## zinc-blende AlP
HSE06 results
lattice constant a: 5.476 angstrom
lab value: a = 5.46 Å (300 K)

## PtAg15 (space group P-6m2)
r2SCAN results
lattice constant a: 5.786 angstrom
c-axis length: 9.473 angstrom

## Mg6Cd15Sb2Te19 (space group Cm), close pair
r2SCAN results
lattice constant a: 8.029 angstrom
b-axis length: 13.94 angstrom
c-axis length: 25.90 angstrom
minimum Sb–Sb separation: 3.013 angstrom

## B2 CoAl, Al-site Mn, 1 in 16
r2SCAN results
lattice constant a: 2.829 angstrom
average nearest-neighbor distance at the 8-coordinate dopant site: 2.464 angstrom
volume change per atom: 0.612 %